crystal	space group	system	method	result
Co2 Ti1 Zr1	Fm-3m	-	N12	mean atomic volume 14.2 Å³/atom
Co1 Pd3 Ti8	P4/mmm	+3% biaxial strain in the (110) plane	SCAN+rVV10	magnetization M 0.06 Bohr magnetons per atom
pyrite-type SiN2	-	-1.2% biaxial strain in the (001) plane	r2SCAN	mean atomic volume 7.2 Å³/atom
S1 Se1 Ti1	I2_12_12_1	-	WC	electron band mass 1.31 m₀